DFT results

formula	space group	method	result
Rb₃Sr₂PaTe₆	No. 12	r²SCAN+rVV10	Pa–Te nearest-neighbor distance 3.03 Å; Sr–Te nearest-neighbor distance 3.32 Å; Rb–Te nearest-neighbor distance 3.58 Å
CsCO₂N₄	No. 2	r²SCAN	ΔHf -0.18 eV/atom